Simulation summary

With r²SCAN, we obtain for LiNiBi2 (space group P-3m1) an incompressibility of 43 GPa.

With r²SCAN, we obtain for MgCdO2 (space group R-3m) an average volume per atom of 11.2 Å3/atom.

With r²SCAN+rVV10, we obtain for Sc₃Cd₂In (space group P-3m1, #164) an elongation of the crystal's equilibrium form of 1, an ECS flatness of 1.01, an area-weighted mean surface energy from the Wulff construction of 1.41 J/m², a ΔEf (5 nm particle) of -0.178 eV/atom and a sphericity of the Wulff shape of 0.96.

With r²SCAN, we obtain for Y₄ScN₅ (space group I4/m, #87) a formation energy per atom of -1.96 eV/atom.